DFT results

Q: What does DFT-PBEsol give for cadmium at the scandium position (Cd_Sc) in NiAs-type scandium monotelluride (space group P63/mmc, #194) (1 out of 24)?
A: The density of electronic states g(E) within roughly 0.4 eV on either side of the Fermi level is 0.755 states/eV per atom.

Task: estimate the BEEF-vdW result for a neutral vacant indium site (Vac_In) (site 2 of 5) in Ca3YIn12 (space group P4/mmm, #123) (32 atoms per supercell).
Answer: density of electronic states g(E) within roughly 0.4 eV on either side of the Fermi level 0.495 states/eV per atom